Computed values

## monoclinic ordered HfSi0.75Ge0.25 (space group P2/m)
DFT-PBEsol results
average Hf-site bond length (12 nearest neighbors): 2.927 Å